Calculations on N diffusing outward at the Rh(110) surface (1.6 N/nm², subsurface (≤ 2.15 Å deep) → surface, most stable site of each) with r2SCAN+rVV10 on rescaled rev-vdW-DF2 geometries (remark: not checked against measurements; not the effective barrier, as the route passes a lower minimum that would trap the atom) yield an energy of the saddle point relative to the starting site, without zero-point energy of 0.06 eV.
With rev-vdW-DF2, we obtain for outward diffusion of H at the N-terminated ε-TaN(10-11) surface (1.2 H atoms/nm², from its most stable site 2.15 to 4.3 Å deep to that up to 2.15 Å deep) (remark: not checked against measurements; the saddle leads to a state with a displaced host atom; not the effective barrier, as the route passes a lower minimum that would trap the atom) an energy of the saddle point relative to the starting site, without zero-point energy of 1.14 eV.
Calculations on O penetration into IrAl(110) (Al/Ir termination) (weakest-bound of 3 O adatoms per supercell (5.9 atoms/nm²), from its preferred subsurface site in the top 2.15 Å to its preferred site 2.15 to 4.3 Å below the surface, others still adsorbed) with rev-vdW-DF2 (remark: not checked against measurements; metastable, as a structure with another adatom moved lies lower; the saddle leads to a state with another adatom moved; not the effective barrier, as the route passes a lower minimum that would trap the atom) yield an energy of the saddle point relative to the starting site, without zero-point energy of 1.70 eV.
Calculations on F diffusion from below toward the Si-terminated (111) facet of C54 TiSi₂ (axes a < b < c, the most weakly bound atom of an adsorbed layer of 4.4 F atoms/nm² (3 per cell), with the others left on the surface, from its most stable site up to 2.15 Å deep to that on the surface) with RPBE on rescaled rev-vdW-DF2 geometries (remark: not checked against measurements; the clean surface is partly reconstructed; a lower route may have been missed; the saddle leads to a state with another adatom moved; not the effective barrier, as the route passes a lower minimum that would trap the atom) yield an energy of the saddle point relative to the starting site, without zero-point energy of 0.01 eV.
With RPBE on rescaled rev-vdW-DF2 geometries, we obtain for Cl migration (outward) at TaSi₂(101̄2) (Si termination) (1.0 Cl/nm², subsurface (≤ 2.15 Å deep) → surface, most stable site of each) (remark: not checked against measurements; a host atom moved far off its site; metastable, as a structure with a displaced host atom lies over 1 eV lower; the saddle leads to a state with a displaced host atom; not the effective barrier, as the route passes a lower minimum that would trap the atom) an energy of the saddle point relative to the starting site, without zero-point energy of 0.16 eV.
With BEEF-vdW on rescaled rev-vdW-DF2 geometries, we obtain for diffusion of subsurface F toward the Al/Co-terminated CoAl(110) surface (weakest-bound of 3 F adatoms per supercell (4.4 atoms/nm²), from its preferred site 2.15 to 4.3 Å below the surface to its preferred subsurface site in the top 2.15 Å, others still adsorbed) (remark: not checked against measurements; metastable, as a structure with a displaced host atom lies over 1 eV lower; a lower route may have been missed; the saddle leads to a state with a displaced host atom; not the effective barrier, as the route passes a lower minimum that would trap the atom) an energy of the saddle point relative to the starting site, without zero-point energy of -0.02 eV.
Calculations on inward diffusion of N at the Al-terminated θ-CuAl2(001) surface (the most weakly bound atom of an adsorbed layer of 9.6 N atoms/nm² (7 per cell), with the others left on the surface, from its most stable site on the surface to that up to 2.15 Å deep) with r2SCAN+rVV10 on rescaled rev-vdW-DF2 geometries (remark: not checked against measurements; the layer reconstructs the surface, and other reconstructions may be lower; metastable, as a structure with another adatom moved lies lower; a whole plane shifted sideways, so it may depend on the slab's size; a lower route may have been missed; a lower minimum on the outer side makes the barrier from there higher; not the effective barrier, as the route passes a lower minimum that would trap the atom) yield an energy of the saddle point relative to the starting site, without zero-point energy of 0.49 eV.
With BEEF-vdW on rescaled rev-vdW-DF2 geometries, we obtain for diffusion of subsurface N toward the Ni/Si-terminated NiSi(010) surface (lattice parameters ordered b < a < c, most weakly bound atom from the N adlayer of 10.4 atoms nm⁻² (6 per cell), remaining adatoms untouched on the surface, moving from its lowest-energy site at 2.15–4.3 Å depth to its lowest-energy site at 0–2.15 Å depth) (remark: not checked against measurements; a whole plane shifted sideways, so it may depend on the slab's size; not the effective barrier, as the route passes a lower minimum that would trap the atom) an energy of the saddle point relative to the starting site, without zero-point energy of 0.86 eV.
Calculations on F diffusion into the Si-terminated ZrSi₂(021) surface (axes c < a < b, the most weakly bound atom of an adsorbed layer of 4.9 F atoms/nm² (3 per cell), with the others left on the surface, from its most stable site up to 2.58 Å deep to that 2.58 to 5.16 Å deep) with RPBE on rescaled rev-vdW-DF2 geometries (remark: not checked against measurements; metastable, as a structure with another adatom moved lies lower; the saddle leads to a state with another adatom moved; not the effective barrier, as the route passes a lower minimum that would trap the atom) yield an energy of the saddle point relative to the starting site, without zero-point energy of 0.34 eV.
Calculations on outward diffusion of Cl at the Co/Si-terminated CoSi(100) surface (1.3 Cl atoms/nm², from its most stable site 2.15 to 4.3 Å deep to that on the surface) with BEEF-vdW on rescaled rev-vdW-DF2 geometries (remark: not checked against measurements; metastable, as a structure with a displaced host atom lies over 1 eV lower; a lower route may have been missed; the saddle leads to a state with a displaced host atom; not the effective barrier, as the route passes a lower minimum that would trap the atom) yield an energy of the saddle point relative to the starting site, without zero-point energy of 0.09 eV.
Calculations on out-diffusion of O at the CsCl-type RuSi(110) surface terminated by both Ru and Si (weakest-bound of 7 O adatoms per supercell (9.6 atoms/nm²), from its preferred site 2.15 to 4.3 Å below the surface to its preferred subsurface site in the top 2.15 Å, others still adsorbed) with RPBE on rescaled rev-vdW-DF2 geometries (remark: not checked against measurements; the layer reconstructs the surface, and other reconstructions may be lower; a whole plane shifted sideways, so it may depend on the slab's size; the saddle leads to a state with another adatom moved; not the effective barrier, as the route passes a lower minimum that would trap the atom) yield an energy of the saddle point relative to the starting site, without zero-point energy of 0.54 eV.
With RPBE on rescaled rev-vdW-DF2 geometries, we obtain for outward diffusion of Cl at the Si-terminated tetragonal WSi2(112) surface (1.2 Cl atoms/nm², from its most stable site 2.15 to 4.3 Å deep to that on the surface) (remark: not checked against measurements; metastable, as a structure with a displaced host atom lies lower; the saddle leads to a state with a displaced host atom; not the effective barrier, as the route passes a lower minimum that would trap the atom) an energy of the saddle point relative to the starting site, without zero-point energy of 0.16 eV.